First-principles data

According to r2SCAN, MgAg5Zn (P4/mmm) has an incompressibility of 85 GPa.

According to r²SCAN+rVV10, monoclinic TlNpSnSe3 (P21/m, No. 11) has an average volume per atom of 30.3 Å³/atom.